{"compound": "AlGaN:Si (Al content 55%, Si concentration 10^19.5 cm⁻³, T_growth = 1050 °C, Δμ(N) = −0.5 eV)", "method": "Our DFT code (r²SCAN, Freysoldt)", "remark": "the most electrons that any dose of the donor gives", "log₁₀(doping limit/cm⁻³)": 18.60}
{"compound": "defective MoS2 monolayer with 2 extra O, 1 extra H and 1 missing Mo (model 202725)", "method": "Our DFT code (PBEsol)", "energy difference ΔE with respect to the starting configuration [eV]": -4.38}
{"compound": "t-Na3S4Sb", "system": "ion: Na, by: vacancy", "method": "the learned potential PET-MAD (on structures that it relaxed and DFT didn't)", "activation energy for Na vacancy hopping (machine-learned force field) [eV]": 0.00, "MLIP migration energy for three-dimensional vacancy-mediated Na diffusion [eV]": 0.14}
{"compound": "ZnAl2S4", "space_group": "Fd-3m", "method": "HSE06 hybrid DFT", "computed VBM–CBM gap [eV]": 3.4, "observed": "band gap 3.42 eV (spinel)"}
{"compound": "AlGa2Zr", "space_group": "#139", "system": "(1 1 0) surface plane", "method": "r2SCAN meta-GGA", "workfunction [eV]": 4.1}
{"compound": "HfO2Zr", "space_group": "#150", "method": "r2SCAN meta-GGA", "magnetic moment [μB per atom]": 0.0}
{"compound": "Hf2Mo3Re", "space_group": "#166", "method": "DFT (PBE)", "volume [Å³/atom]": 18}
{"compound": "MoS2 with 10% WS2, doped with 10^20.7 cm⁻³ Ta, grown at 1100 °C with anion share 0.75 and 10^−2 bar of hydrogen, annealed at 500 °C", "method": "VASP (PBEsol with hybrid band edges)", "remark": "hydrogen from H2 or its compound with the anion, whichever gives it the lower chemical potential", "log₁₀ of the free-hole density nh in cm⁻³": 20.70, "acceptor level EA [eV]": 0.192, "log₁₀ of the solute saturation concentration in cm⁻³": 20.59, "dopant supersaturation [eV]": 0.0781}
{"compound": "WC electrode on a bilayer dielectric of 2.2-nm-thick HfO2 and 0.75-nm-thick SiO2 with 1 carbon and 2 nitrogen atoms in the oxygen plane", "method": "Tsu-Esaki tunnelling with the PBEsol/HSE06 barrier and PBEsol band mass", "log₁₀(J_gate) [A/cm²]": -5.44}
{"compound": "F4K2Pd", "space_group": "#12", "method": "r²SCAN+rVV10", "magnetic moment [μB per atom]": 0.0}
{"compound": "Ru2Si2Th", "space_group": "#139", "system": "(0 0 1) surface plane", "method": "DFT (PBE)", "surface energy per unit area [J m-2]": 1.6}
{"compound": "AlCaO4Y", "space_group": "#107", "method": "an optimally tuned hybrid (PBE-based, with a spin-orbit correction)", "computed smallest vertical gap minus fundamental gap at the optimally tuned hybrid level [eV]": 0.59}
{"compound": "BaSbSc", "space_group": "#139", "method": "a learned potential, on a structure that the potential relaxed and DFT didn't", "V_MLIP (MLIP-relaxed geometry, not DFT-relaxed) [Å³/atom]": 32.03, "ΔEf with both energy and relaxation from an ML potential instead of DFT [eV per atom]": -0.924, "MLP-predicted formation energy with respect to competing phases for a structure relaxed by the MLP only, without DFT [meV per atom]": 49}
{"compound": "ErNi2Si2", "space_group": "#139", "method": "r2SCAN meta-GGA", "remark": "4f moments left out", "magnetic moment [μB per atom]": 0.0}
{"compound": "B2MgMoZn", "space_group": "#156", "method": "r2SCAN meta-GGA", "heat of formation [eV per atom]": -0.1}
{"compound": "Ca3AlP3", "space_group": "Pnma", "method": "r2SCAN meta-GGA", "volume [Å³/atom]": 23}